DFT results

| compound | symmetry | system | theory | result |
|---|---|---|---|---|
| rhombohedral Se2 Tl1 Y1 | R3̄m | lattice parameters set to ScTlSe₂ values | HSE06 | calculated electronic band gap 1.42 eV |
| orthorhombic Bi1 O4 Sc1 | Cmmm | - | PBEsol | atomic volume 12.9 Å³/atom |